According to hybrid DFT (HSE06), a Pd substitutional on Ni in hexagonal InNi3 (1/18 substitution) (remark: doubtful: the cell isn't fully relaxed) has a density of states within about 0.4 eV of the Fermi level of 0.279 states/eV per atom, a spin polarisation near the Fermi level of -14.43 %, a net spin moment of the cell of 12.19 μB and a largest spin moment on one atom of 0.926 μB.